First-principles data

| Formula | System | Functional | Remark | Result |
|---|---|---|---|---|
| CH2C(ads) → CHC(ads) + H(ads) on the Rh(111) surface | - | harmonic transition-state theory on RPBE//rev-vdW-DF2 | - | log10 of the forward rate constant in s⁻¹ (200 °C) 0.8; log10 of the forward rate constant in s⁻¹ (300 °C) 3.0; log10 of the forward rate constant in s⁻¹ (400 °C) 4.6; log10 of the backward rate constant in s⁻¹ (300 °C, per site at unit coverages) 5.9 |
| splitting of Si3H8* into SiH3SiH2* and SiH3* on the Mo3Si(110) surface with silicon as the outermost layer | - | harmonic transition-state theory on RPBE//rev-vdW-DF2 | an earlier saddle may be higher; it probably has a faster way to split | log10 of the forward rate constant in s⁻¹ (200 °C) 8.5; log10 of the forward rate constant in s⁻¹ (300 °C) 9.3; log10 of the forward rate constant in s⁻¹ (400 °C) 9.9; log10 of the reaction probability per collision from the gas (300 °C) -1.6 |
| reaction AlH(N(CH3)2)2* → AlH(N(CH3)2)* + N(CH3)2* on Al-terminated Al3Ti(110) | - | harmonic transition-state theory on r2SCAN+rVV10//rev-vdW-DF2 | the same calculation in rev-vdW-DF2 missed its lab check on barriers | log10 of the forward rate constant in s⁻¹ (200 °C) 2.6; log10 of the forward rate constant in s⁻¹ (300 °C) 4.6; log10 of the forward rate constant in s⁻¹ (400 °C) 6.0; log10 of the backward rate constant in s⁻¹ (300 °C, per site at unit coverages) 5.9; log10 of the reaction probability per collision from the gas (300 °C) 0.0 |
| Mo(CH2CHCH2)3* → Mo(CH2CHCH2)2* + CH2CHCH2* on Mo(110) | - | harmonic transition-state theory on rev-vdW-DF2 | this method missed its lab check on barriers | log10 of the forward rate constant in s⁻¹ (200 °C) 12.2; log10 of the forward rate constant in s⁻¹ (300 °C) 12.3; log10 of the forward rate constant in s⁻¹ (400 °C) 12.4; log10 of the backward rate constant in s⁻¹ (300 °C, per site at unit coverages) 1.6 |
| dissociation of adsorbed MoBr2 into MoBr* and Br* on Si-terminated t-MoSi2(112) (tetragonal) | - | harmonic transition-state theory on r2SCAN+rVV10//rev-vdW-DF2 | the same calculation in rev-vdW-DF2 missed its lab check on barriers | log10 of the forward rate constant in s⁻¹ (200 °C) 5.8; log10 of the forward rate constant in s⁻¹ (300 °C) 7.0; log10 of the forward rate constant in s⁻¹ (400 °C) 7.8; log10 of the backward rate constant in s⁻¹ (300 °C, per site at unit coverages) 6.9 |
| reaction Cu(dmap)* + O* → Cu(CH3N(CH3)CH2C(CH3)O)* + OH* on Cu(111) | dmap: 1-dimethylamino-2-propoxide | harmonic transition-state theory on rev-vdW-DF2 | this method missed its lab check on barriers | log10 of the forward rate constant in s⁻¹ (200 °C, per site at unit coverages) 4.2; log10 of the forward rate constant in s⁻¹ (300 °C, per site at unit coverages) 5.8; log10 of the forward rate constant in s⁻¹ (400 °C, per site at unit coverages) 7.0; log10 of the backward rate constant in s⁻¹ (300 °C, per site at unit coverages) 1.6 |
| decomposition of adsorbed Ti(HBr)(NH)Br3 to adsorbed Ti(NH)Br3 and adsorbed HBr on N/Ti-terminated TiN(100) | - | harmonic transition-state theory on rev-vdW-DF2 | this method missed its lab check on barriers; freeing the products takes more than this barrier; a reactant or product has no intact minimum | log10 of the forward rate constant in s⁻¹ (200 °C) 11.2; log10 of the forward rate constant in s⁻¹ (300 °C) 11.3; log10 of the forward rate constant in s⁻¹ (400 °C) 11.4 |
| reaction O2* → 2 O* on Ru(0001) precovered with 1.3 dmbd per nm² | 1.59 nm² cell, dmbd: 2,3-dimethylbutadiene | harmonic transition-state theory on optB88-vdW//rev-vdW-DF2 | the same calculation in rev-vdW-DF2 missed its lab check on clean surfaces' barriers; an adsorbed state may be short-lived | log10 of the forward rate constant in s⁻¹ (200 °C) 13.0; log10 of the forward rate constant in s⁻¹ (300 °C) 13.1; log10 of the forward rate constant in s⁻¹ (400 °C) 13.1 |
| CNH* -> CN* + H* on RhSi(011) with the MnP structure, Si-terminated, in the b < a < c setting | - | harmonic transition-state theory on RPBE//rev-vdW-DF2 | - | log10 of the forward rate constant in s⁻¹ (200 °C) 6.5; log10 of the forward rate constant in s⁻¹ (300 °C) 7.9; log10 of the forward rate constant in s⁻¹ (400 °C) 8.9; log10 of the backward rate constant in s⁻¹ (300 °C, per site at unit coverages) 2.2 |
| dissociation of adsorbed AlHF into adsorbed AlF and an adsorbed H atom on Al-terminated γ-TiAl(110) | - | harmonic transition-state theory on r2SCAN+rVV10//rev-vdW-DF2 | the same calculation in rev-vdW-DF2 missed its lab check on barriers; no saddle was found on the path; the slab's lower magnetic state isn't used | log10 of the forward rate constant in s⁻¹ (200 °C) 11.6; log10 of the forward rate constant in s⁻¹ (300 °C) 12.0; log10 of the forward rate constant in s⁻¹ (400 °C) 12.3; log10 of the backward rate constant in s⁻¹ (300 °C, per site at unit coverages) 7.9 |
| reaction Mo(N(CH3)2)2(NH2)* → Mo(N(CH3)2)2(NH)* + H* on Mo/N-terminated β-Mo2N(001) | - | harmonic transition-state theory on optB88-vdW//rev-vdW-DF2 | the same calculation in rev-vdW-DF2 missed its lab check on barriers | log10 of the forward rate constant in s⁻¹ (200 °C) 1.5; log10 of the forward rate constant in s⁻¹ (300 °C) 3.4; log10 of the forward rate constant in s⁻¹ (400 °C) 4.7; log10 of the backward rate constant in s⁻¹ (300 °C, per site at unit coverages) 2.2 |
| reaction Ni(tmeda)Cl2* → Ni(CH3N(CH2)CH2CH2N(CH3)CH3)Cl2* + H* on Al/Ni-terminated NiAl(110) | tmeda: tetramethylethylenediamine | harmonic transition-state theory on optB88-vdW//rev-vdW-DF2 | the same calculation in rev-vdW-DF2 missed its lab check on barriers; the barrier may be too low, as DFT didn't follow the whole path | log10 of the forward rate constant in s⁻¹ (200 °C) -1.1; log10 of the forward rate constant in s⁻¹ (300 °C) 1.3; log10 of the forward rate constant in s⁻¹ (400 °C) 3.0; log10 of the backward rate constant in s⁻¹ (300 °C, per site at unit coverages) -0.7; log10 of the reaction probability per collision from the gas (300 °C) -0.5 |
| dissociation of adsorbed SiBrI2 into SiI2* and Br* on Si-terminated NbSi2(10-12) | - | harmonic transition-state theory on r2SCAN+rVV10//rev-vdW-DF2 | the same calculation in rev-vdW-DF2 missed its lab check on barriers | log10 of the forward rate constant in s⁻¹ (200 °C) 9.5; log10 of the forward rate constant in s⁻¹ (300 °C) 10.0; log10 of the forward rate constant in s⁻¹ (400 °C) 10.4 |
| the reaction cyclo[C(CH2CH3)(SiI)CHCHCHCH]* → (EtCp)* + SiI* on Si-terminated IrSi(011) (axes b < a < c) | - | harmonic transition-state theory on rev-vdW-DF2 | this method missed its lab check on barriers | log10 of the forward rate constant in s⁻¹ (200 °C) 3.0; log10 of the forward rate constant in s⁻¹ (300 °C) 4.8; log10 of the forward rate constant in s⁻¹ (400 °C) 6.0 |
| CH3CC* -> CH2CC* + H* on δ-Ni2Si(100) with Ni termination, in the b < a < c setting | - | harmonic transition-state theory on optB88-vdW//rev-vdW-DF2 | the same calculation in rev-vdW-DF2 missed its lab check on barriers | log10 of the forward rate constant in s⁻¹ (200 °C) 1.9; log10 of the forward rate constant in s⁻¹ (300 °C) 3.5; log10 of the forward rate constant in s⁻¹ (400 °C) 4.6; log10 of the backward rate constant in s⁻¹ (300 °C, per site at unit coverages) 8.4 |
| dissociation of adsorbed Al(CH3)ClF into Al(CH3)F* and Cl* on Al-terminated RuAl(100) | - | harmonic transition-state theory on optB88-vdW//rev-vdW-DF2 | the same calculation in rev-vdW-DF2 missed its lab check on barriers | log10 of the forward rate constant in s⁻¹ (200 °C) 7.2; log10 of the forward rate constant in s⁻¹ (300 °C) 8.2; log10 of the forward rate constant in s⁻¹ (400 °C) 9.0; log10 of the backward rate constant in s⁻¹ (300 °C, per site at unit coverages) 11.7; log10 of the reaction probability per collision from the gas (300 °C) 0.0 |
| the reaction Ir(acac)3* → Ir(acac)2* + acac* on Ir(111) precovered with 5.0 O per nm² | 1.61 nm² cell, acac: acetylacetonate | harmonic transition-state theory on RPBE//rev-vdW-DF2 | DFT didn't follow the whole path; may be too fast, as any rise to the separated fragments isn't counted; the reactant is unbound in this method, so this means little | log10 of the forward rate constant in s⁻¹ (200 °C) 4.2; log10 of the forward rate constant in s⁻¹ (300 °C) 6.0; log10 of the forward rate constant in s⁻¹ (400 °C) 7.2 |
| the reaction COOH* → CO2* + H* on Si-terminated NiSi2(111) | - | harmonic transition-state theory on RPBE//rev-vdW-DF2 | - | log10 of the forward rate constant in s⁻¹ (200 °C) 1.9; log10 of the forward rate constant in s⁻¹ (300 °C) 3.6; log10 of the forward rate constant in s⁻¹ (400 °C) 4.7; log10 of the backward rate constant in s⁻¹ (300 °C, per site at unit coverages) 4.9 |
| dissociation of adsorbed CCNH into adsorbed CCN and H on the Ni/Si-terminated NiSi(111) surface | - | harmonic transition-state theory on optB88-vdW//rev-vdW-DF2 | the same calculation in rev-vdW-DF2 missed its lab check on barriers | log10 of the forward rate constant in s⁻¹ (200 °C) 0.4; log10 of the forward rate constant in s⁻¹ (300 °C) 2.7; log10 of the forward rate constant in s⁻¹ (400 °C) 4.4; log10 of the backward rate constant in s⁻¹ (300 °C, per site at unit coverages) -0.1 |
| TiSi2(131) surface step CH2CHC(ad) → CHCHC(ad) + H(ad) (Strukturbericht C54, Si/Ti-terminated, cell edges a < b < c) | - | harmonic transition-state theory on optB88-vdW//rev-vdW-DF2 | the same calculation in rev-vdW-DF2 missed its lab check on barriers; the barrier may be too low, as DFT didn't follow the whole path | log10 of the forward rate constant in s⁻¹ (200 °C) 2.4; log10 of the forward rate constant in s⁻¹ (300 °C) 4.1; log10 of the forward rate constant in s⁻¹ (400 °C) 5.4; log10 of the backward rate constant in s⁻¹ (300 °C, per site at unit coverages) 5.8 |
| the reaction CO2* → CO* + O* on Al/Rh-terminated RhAl(110) | - | harmonic transition-state theory on optB88-vdW//rev-vdW-DF2 | the same calculation in rev-vdW-DF2 missed its lab check on barriers | log10 of the forward rate constant in s⁻¹ (200 °C) 9.4; log10 of the forward rate constant in s⁻¹ (300 °C) 10.1; log10 of the forward rate constant in s⁻¹ (400 °C) 10.7; log10 of the backward rate constant in s⁻¹ (300 °C, per site at unit coverages) -1.7; log10 of the reaction probability per collision from the gas (300 °C) -1.5 |
| the reaction CH3CH(CH3)NH2* → CH3CH(CH3)NH* + H* on Si-terminated CoSi2(111) | - | harmonic transition-state theory on optB88-vdW//rev-vdW-DF2 | the same calculation in rev-vdW-DF2 missed its lab check on barriers | log10 of the forward rate constant in s⁻¹ (200 °C) 5.1; log10 of the forward rate constant in s⁻¹ (300 °C) 6.5; log10 of the forward rate constant in s⁻¹ (400 °C) 7.5; log10 of the backward rate constant in s⁻¹ (300 °C, per site at unit coverages) 3.7; log10 of the reaction probability per collision from the gas (300 °C) -0.4 |
| W(CO)6* dissociation to W(CO)5* + CO* on Si-terminated WSi2(112) (tetragonal phase) | - | harmonic transition-state theory on r2SCAN+rVV10//rev-vdW-DF2 | the same calculation in rev-vdW-DF2 missed its lab check on barriers; the barrier may be far too high, as the path may not begin at the reactant's lowest pose | log10 of the forward rate constant in s⁻¹ (200 °C) 10.0; log10 of the forward rate constant in s⁻¹ (300 °C) 10.3; log10 of the forward rate constant in s⁻¹ (400 °C) 10.5; log10 of the backward rate constant in s⁻¹ (300 °C, per site at unit coverages) 6.2; log10 of the reaction probability per collision from the gas (300 °C) -0.4 |
| the reaction Al(CH2CHCH2)(N(CH3)2)2* → Al(CH2CHCH2)(N(CH3)2)* + N(CH3)2* on Al/Co-terminated CoAl(110) | - | harmonic transition-state theory on r2SCAN+rVV10//rev-vdW-DF2 | the same calculation in rev-vdW-DF2 missed its lab check on barriers; the program warned about an electronic state; the slab's lower magnetic state isn't used | log10 of the forward rate constant in s⁻¹ (200 °C) 11.0; log10 of the forward rate constant in s⁻¹ (300 °C) 11.6; log10 of the forward rate constant in s⁻¹ (400 °C) 12.0 |
| TaF5* + SiCl3* -> TaF4* + SiCl3F* on Si-terminated TaSi2 (10-12) | - | harmonic transition-state theory on r2SCAN+rVV10//rev-vdW-DF2 | the same calculation in rev-vdW-DF2 missed its lab check on barriers; further bonds break past the saddle | log10 of the forward rate constant in s⁻¹ (200 °C, per site at unit coverages) 3.3; log10 of the forward rate constant in s⁻¹ (300 °C, per site at unit coverages) 4.8; log10 of the forward rate constant in s⁻¹ (400 °C, per site at unit coverages) 5.8; log10 of the backward rate constant in s⁻¹ (300 °C, per site at unit coverages) 5.2 |
| the reaction CH3CHCHC* → CH2CHCHC* + H* on Ni(111) | - | harmonic transition-state theory on rev-vdW-DF2 | this method missed its lab check on barriers | log10 of the forward rate constant in s⁻¹ (200 °C) 9.1; log10 of the forward rate constant in s⁻¹ (300 °C) 9.7; log10 of the forward rate constant in s⁻¹ (400 °C) 10.1; log10 of the backward rate constant in s⁻¹ (300 °C, per site at unit coverages) 6.3 |